Simulation summary

Crystal	System	Theory	Remark	Shortest bond from adsorbate Br to surface Al [Å]	Shortest hydrogen bond (Br-H···O, from the adsorbate's H to the acceptor) [Å]	Largest change in Br-H bond length on adsorption [Å]
HBr adsorbed on bare amorphous Al2O3	coverage 0.90 per nm², intact	r2SCAN+rVV10	one small patch, and a learned potential made the glass; at best metastable, as a reacted form is lower in r2SCAN+rVV10	2.97	2.03	0.034